DFT results

When In substituting for Sn (site 1 of 2) in Pd12AgSn3 (space group P4/mmm) (1 in 6) is calculated with PET-OMAD-S (machine-learned potential), the ΔE_sub is 0.30 eV. When Ti replacing Y in double perovskite YBa2SbO6 (1 of 4 replaced) is calculated with PET-OMat-S+D3(BJ) (machine-learned potential), the ΔE_sub is 2.03 eV. We ran r²SCAN+SOC on Tl replacing Al (site 2 of 2) in Al3GaIn4P8 (space group Cm) (1 of 6 replaced) (remark: doubtful: it includes the strain energy of another functional's geometry) and found that its ΔE_sub is 1.86 eV. When Ag replacing Au in CuAu2 (space group I4/mmm) (1 of 18 replaced) is calculated with PET-MAD-S 1.6 (machine-learned potential), the ΔE_sub is 0.08 eV. When Co replacing Al in AlCu3Te4 (space group P-43m) (1 of 4 replaced) is calculated with DFT-HSE06 (remark: doubtful), the ΔE_sub is 1.71 eV. We ran DFT-r2SCAN on Pb replacing Fe in L10 FeNi (1 of 16 replaced) and found that its ΔE_sub is 1.99 eV. We ran r²SCAN+SOC on Y replacing Ti in L12 Pt3Ti (space group Pm-3m) (1 of 8 replaced) (remark: doubtful) and found that its ΔE_sub is -0.67 eV. We ran PET-OMAD-S (machine-learned potential) on Al substituting for In in Hf2Nb2In (space group I4/mmm) (1 in 5) and found that its ΔE_sub is -0.11 eV. We ran HSE06+D3(BJ) on La substituting for Nb in 2H-NbS2 (space group P63/mmc) (1 in 8) (remark: doubtful: it includes the strain energy of another functional's geometry) and found that its ΔE_sub is 0.82 eV. When Fe replacing Ni (4-fold site) in Ga4Ni3RhY2 (space group C222) (1 of 9 replaced) is calculated with DFT-PBEsol, the ΔE_sub is 0.84 eV. We ran DFT-r2SCAN on Cl replacing Te in SnPd7P2Te2 (space group I4/mmm) (1 of 4 replaced) and found that its ΔE_sub is 0.00 eV. We ran BEEF-vdW on Ti replacing Ta (site 1 of 2) in V2Ta3CN4 (space group P-6m2) (1 of 12 replaced) (remark: doubtful: it includes the strain energy of another functional's geometry) and found that its ΔE_sub is -0.44 eV.